Simulation summary

compound	space group	system	theory	remark	result
(101) LiGdCl₄ surface	I4₁/a, tetragonal	Cl-terminated, with Li beneath, from the bulk band edges	DFT-HSE06	-	electron affinity 2.96 eV
PtZn2Ga	P63/mmc	(0001) surface, ending in Zn over PtGa	DFT-r2SCAN	-	surface energy 1.04 J/m2
CuAu-ordered GaAs₀.₅P₀.₅	-	C atom occupying an As lattice site (C_{As}), at the defect's most favorable μ limit	r2SCAN with HSE06 band edges	-	formation energy with Fermi level in mid gap 1.21 eV
beta-InSe	-	H interstitial (Hᵢ), at the defect's most favorable μ limit	r2SCAN+rVV10 with HSE06 band edges	-	formation energy with Fermi level at valence band top (charge +1) 1.10 eV; formation energy with Fermi level at valence band top (charge 0) 2.20 eV; formation energy with Fermi level at valence band top (charge -1) 2.67 eV
(10-10) LaInTeO₆ surface	P-31c, trigonal	terminated by In (out of InTeO₂), with 2 O, TeO₂ (out of InTeO₂) and 2 O beneath, from the bulk band edges	DFT-r2SCAN	-	ionization energy 6.46 eV
(100) SrPdIn surface	Pnma, orthorhombic	Sr-terminated, with In beneath	DFT-r2SCAN	-	surface energy 0.88 J/m2
CuB2O4	I-42d	-	DFT-r2SCAN	-	net magnetic moment 0.10 μB/atom
CoSbS₃	Pnma, orthorhombic	antisite Sb on the S sublattice (Sb_{S}), Wyckoff position 4c at (0.5, 0.25, 0.6)	DFT-HSE06	-	transition level above valence band (0/-1) 0.52 eV; transition level below conduction band (0/-1) 0.53 eV
RbPt₂S₃	R-3m, rhombohedral	F atom occupying a S lattice site (F_{S})	DFT-HSE06	-	transition level above valence band (+1/0) 0.96 eV; transition level below conduction band (+1/0) 1.21 eV; transition level above valence band (0/-1) 1.66 eV; transition level below conduction band (0/-1) 0.51 eV
(11-20) α-Al₄SiC₄ surface	-	Al₄SiC₄-terminated, with Al₄SiC₄ beneath, from the bulk band edges	DFT-HSE06	-	electron affinity 3.07 eV
AgSO3F	P21	F on O's site, site 2a at 0.06 0.27 0.75	r2SCAN with HSE06 band edges	-	unpaired electrons (charge +1) 0.00; unpaired electrons (charge 0) 1; unpaired electrons (charge -1) 0.00
NbₓTa₁₋ₓS₃ (x = 0.5)	P2₁/m, monoclinic	randomly mixed alloy	r2SCAN+rVV10	-	volume 18.8 Å³/atom
SrHfₓRu₁₋ₓO₃ (x = 0.5)	I4/mcm, tetragonal	randomly mixed alloy	DFT-r2SCAN	The cell didn't keep the structure that is given, since the atoms of one kind of site moved 0.26 Å together, so its values are those of a distorted form	volume 12.9 Å³/atom
(010) Sn₂WO₅ surface	P2₁/c, monoclinic	O-terminated, with Sn beneath	r2SCAN+rVV10	-	tensile surface stress averaged over directions 0.1 N/m
Ca2Cu	Pnma	-	r2SCAN+rVV10	-	layer spacing in the crystal 7.23 Å; shortest contact between layers 3.91 Å
MgCd2ZnTe4	I-4	(102) surface, ending in Te over MgCd2ZnTe3, from the bulk band edges	r2SCAN+rVV10	-	electron affinity 3.91 eV